{"formula": "As dangling bond (backed by two Ga) with added SH near the interface of Al2O3 on As-terminated GaAs(001)", "case": "0.7 Å into the GaAs from interface 1, the upper As-terminated (001) face of GaAs against Al2O3", "xc": "HISS", "remark": "one site in one model; shallow levels aren't counted; a lower structure may be missing; the passivant doesn't stay bonded at the defect; the defect moves or rebonds away from this site", "stable charge across the gap of GaAs [e]": 0.00}